Simulation summary

| Formula | Case | Method | Remark | Result |
|---|---|---|---|---|
| tetragonal (P42/nmc) HfO2 with La on 12.5% of the cation sites and charge-compensating vacancies on 3.12% of the O sites, the dopants clustered on neighbouring sites | relaxed lattice, Hf28La4O62 simulation cell | HSE06 on r²SCAN+rVV10 geometries | not checked against measurements; the tetragonal cell is distorted, and is tetragonal only on average | computed band gap (counting any defect levels) 5.67 eV |
| a bilayer of GaSe-type GaInTe2 (Te-Ga-In-Te from the bottom) in AbbA BccB stacking | sites lettered from the bottom, anions in capitals | HSE06 on r²SCAN+rVV10 geometries | not checked against measurements | computed band gap 1.56 eV |